First-principles data

## (100)-oriented W3GeSi5 surface in Fmm2, t_film = 9.1 Å
DFT-PBE results
DOS near EF (about ±0.2 eV): 0.540 states/eV per atom

## Sc4CdPb in P-6m2, (11-20) surface, 5.0 Å film
DFT-PBE results
DOS near EF (about ±0.2 eV): 1.845 states/eV per atom

## (111)-oriented NiSi2 surface in Fm-3m, t_film = 12.4 Å
RPBE results
DOS near EF (about ±0.2 eV): 0.304 states/eV per atom

## HfNi2Si2 in I4/mmm
DFT-PBEsol results
DOS near EF (about ±0.2 eV): 0.528 states/eV per atom

## Zr3CN2 in Immm
DFT-PBEsol results
DOS near EF (about ±0.2 eV): 0.286 states/eV per atom

## (100)-oriented Co2ZrSi2 surface in I4/mmm, t_film = 7.4 Å
DFT-PBE results
DOS near EF (about ±0.2 eV): 1.008 states/eV per atom

## Mg3Sc in Pm-3m
revPBE results
DOS near EF (about ±0.2 eV): 0.887 states/eV per atom
average Fermi velocity: 4.394 10⁵ m/s

## hcp Tb in P63/mmc, (0001) surface, 5.8 Å film
DFT-PBEsol results
remark: not the ground state; doubtful: the run may have ended in a false, metastable or unconverged electronic or spin state
DOS near EF (about ±0.2 eV): 2.548 states/eV per atom
spin polarization near the Fermi level: -17.24 %
largest local magnetic moment (spin contribution): 6.939 μB